Compound  Space group  System  Theory  Remark  Result
ZrGa2Al3  C2/c  (001) surface, 11.7 Å film  HSE12s  -  theoretical E$_{gap}$ 0.0 eV
monoclinic Hf1 S4 Sb1  C2/m  two-dimensional (2D) nanosheet, N = 2 layers  HSE06+D3(BJ)  -  electronic DOS in a window of about ±0.2 eV centered on the Fermi energy 0.272 states/eV per atom
hexagonal Sn1 Ti2  P6$_{3}$/mmc  Lu dopant on a Sn site (Lu$_{\mathrm{Sn}}$), 1 in every 12 substituted  r²SCAN+SOC  -  electronic DOS in a window of about ±0.4 eV centered on the Fermi energy 0.846 states/eV per atom
MgAu14Al  P4/mmm  In substituting for Au (site 4 of 5), 1 in 28  DFT (r2SCAN)  doubtful: the k-mesh, or the interpolation on it, may be too coarse  electronic DOS in a window of about ±0.4 eV centered on the Fermi energy 0.295 states/eV per atom